Simulation summary

We ran HSE on monoclinic cadmium orthovanadate (space group P2_1/c, no. 14) and found that its calculated energy band gap is 4.43 eV. We ran DD-RSH-CAM with spin-orbit coupling on NaGaSb4 (space group F222) and found that its calculated energy band gap is 0.92 eV. When triclinic CuAgP4 (space group P-1, no. 2) is calculated with r²SCAN, the calculated energy band gap is 0.74 eV. We ran HSE on PbSn2Po3 (space group I4/mmm) and found that its calculated energy band gap is 0.00 eV.